## SrNi2Ge (space group P63/mmc), (0001) surface
DFT (r2SCAN) results
E$_{ads}$(O) from r2SCAN: -1.42 eV
E$_{ads}$(N) from r2SCAN: -0.13 eV
r²SCAN adsorption energy difference ΔE_N* − ΔE_O*: 1.288 eV